DFT results

ScBN₂ in Aem2, orthorhombic, at the lattice parameters of GaBN₂; rev-vdW-DF2; mean electron effective mass 0.50 m_e
ordered SnGeTe₂.₂₅S₀.₇₅ in P1, triclinic, -1.5% axial strain in the [100] direction; rVV10 (remark: doubtful: the gap is so narrow that the bands may be inverted); mean electron effective mass 0.26 m_e
K₄PtPdF₁₂ in R3̄m, rhombohedral; SCAN; mean electron effective mass 4.06 m_e
ZnSiN₂ (zinc silicon nitride) in R3m, rhombohedral; TPSS; mean electron effective mass 0.22 m_e
RbAgBr2 in P-3m1; r²SCAN; mean electron effective mass 0.30 m_e
In₃ClBr₂ in P6̄m2, hexagonal; GGA-PBE (remark: doubtful); mean electron effective mass 0.19 m_e
Ca₂BiNbO₆ in Amm2, orthorhombic; GGA-PBEsol (remark: doubtful); mean electron effective mass 0.93 m_e
B4NP3 in Pmm2; PBE+D3; mean electron effective mass 0.38 m_e
ordered Ba₀.₅Ca₀.₅SnO₃ in P4/mmm, tetragonal; GGA-PBEsol; mean electron effective mass 0.19 m_e
BaTiO2S in Pm, -0.8% uniaxial strain along [010]; r²SCAN (remark: doubtful); mean electron effective mass 1.13 m_e
KAgGeF₆ in F4̄3m, cubic; PBE+D3(BJ); mean electron effective mass 0.51 m_e
BiSbSeTe₂, atomically thin sheet; GGA-PBEsol; mean electron effective mass 0.09 m_e